Calculated properties

r²SCAN predicts that Rb2SeCl4IBr in #107 (under biaxial strain of +2.4% in the (110) plane) has an energy relative to the unstrained cell of 2.304 meV/atom and a mean in-plane stress, positive in tension of 0.446 GPa.
rev-vdW-DF2 predicts that gallium(III) telluride in #109 (under biaxial strain of -0.75% in the (001) plane) has an energy relative to the unstrained cell of 0.842 meV/atom and a mean in-plane stress, positive in tension of -0.456 GPa.
PBEsol predicts that Al2GaN3 in #119 (under biaxial strain of -3% in the (001) plane) has an energy relative to the unstrained cell of 17.71 meV/atom and a mean in-plane stress, positive in tension of -9.058 GPa.
PET-OMAD-S (machine-learned potential) gives MgZr2Rh in P4mm (+1.5% uniaxial strain along [110]) an energy relative to the unstrained cell of 1.897 meV/atom and a uniaxial stress, positive in tension of 1.961 GPa.
PET-MAD-S 1.6 (machine-learned potential) predicts that InSc2N3 in #71 (ε_biax = +1.6% in the (010) plane, all other strains zero) has an energy relative to the unstrained cell of 8.380 meV/atom and a mean in-plane stress, positive in tension of 6.804 GPa.
SevenNet-l3i5 (machine-learned potential) predicts that 15R-silicon carbide in #160 (+1.6% uniaxial deformation along [11-20]) has an energy relative to the unstrained cell of 2.710 meV/atom and a uniaxial stress, positive in tension of 5.197 GPa.
rVV10 predicts that monoclinic arsenic triselenide in #14 (under biaxial strain of +0.75% in the (010) plane) has an energy relative to the unstrained cell of 0.617 meV/atom and a mean in-plane stress, positive in tension of 0.501 GPa.
r²SCAN predicts that CuAu-I-type MnPt (-0.8% uniaxial deformation along [001]) has an energy relative to the unstrained cell of 0.421 meV/atom and a uniaxial stress, positive in tension of -0.955 GPa.
PBEsol predicts that AgCuHgSnS4 in I-4 (+1% biaxial strain in the (100) plane) has an energy relative to the unstrained cell of 0.728 meV/atom and a mean in-plane stress, positive in tension of 0.535 GPa.
MACE-MPA-0 (machine-learned potential) predicts that Ag4Rb3KSe4 in #107 ([001], [110] shear strain component = +5.4%) has an energy relative to the unstrained cell of 2.348 meV/atom and a shear stress of 0.499 GPa.
PET-MAD-S 1.6 (machine-learned potential) predicts that ZnAlPS in R3m (+2% biaxial strain in the (10-10) plane, other dimensions held) has an energy relative to the unstrained cell of 9.198 meV/atom and a mean in-plane stress, positive in tension of 3.479 GPa.
r2SCAN+rVV10 predicts that PtZrHfSe6 in #156 (ε_biax = +1% in the (0001) plane, all other strains zero) has an energy relative to the unstrained cell of 2.450 meV/atom and a mean in-plane stress, positive in tension of 1.607 GPa.
PBEsol predicts that InTaO4 in C2/m (+1.5% uniaxial strain along [010], other dimensions held) has an energy relative to the unstrained cell of 2.934 meV/atom and a uniaxial stress, positive in tension of 4.325 GPa.
r²SCAN gives VLiF6 in #12 (+2.4% uniaxial deformation along [001]) an energy relative to the unstrained cell of 0.656 meV/atom.
BEEF-vdW predicts that CuPt-ordered GaInP2 (under biaxial strain of +3% in the (10-10) plane) has an energy relative to the unstrained cell of 16.69 meV/atom and a mean in-plane stress, positive in tension of 3.648 GPa.
PBEsol predicts that barium zincate in #63 (under biaxial strain of -0.5% in the (001) plane) has an energy relative to the unstrained cell of 0.729 meV/atom and a mean in-plane stress, positive in tension of -1.170 GPa.
PBEsol gives MgHfN2 in I41/amd (+2.4% uniaxial strain along [100]) an energy relative to the unstrained cell of 6.796 meV/atom and a uniaxial stress, positive in tension of 8.088 GPa.
LDA predicts that MgIn2GeN4 in I-42m (-1% biaxial strain in the (100) plane) has an energy relative to the unstrained cell of 1.668 meV/atom and a mean in-plane stress, positive in tension of -1.913 GPa.
GFN1-xTB (tight binding) gives zinc-blende aluminum arsenide in #216 (under biaxial strain of -0.75% in the (001) plane) an energy relative to the unstrained cell of 0.590 meV/atom and a mean in-plane stress, positive in tension of -0.604 GPa.
vdW-DF2 gives Si7C in #25 (-1.6% uniaxial deformation along [100]) an energy relative to the unstrained cell of 2.638 meV/atom and a uniaxial stress, positive in tension of -2.865 GPa.
PBEsol predicts that PbS2 in I4/mcm (+3.6% uniaxial strain along [100], other dimensions held) has an energy relative to the unstrained cell of 7.188 meV/atom and a uniaxial stress, positive in tension of 2.681 GPa.
r2SCAN-L predicts that Al3GaP3Sb in #8 (-3% uniaxial deformation along [010]) has an energy relative to the unstrained cell of 7.711 meV/atom and a uniaxial stress, positive in tension of -3.836 GPa.
PBEsol gives CdSbP in C2 (+1% uniaxial strain along [100]) an energy relative to the unstrained cell of 0.416 meV/atom and a uniaxial stress, positive in tension of 0.516 GPa.
PET-OMAD-S (machine-learned potential) predicts that BiSrAsO6 in #149 (ε_biax = +2.4% in the (0001) plane, all other strains zero) has an energy relative to the unstrained cell of 14.74 meV/atom and a mean in-plane stress, positive in tension of 6.544 GPa.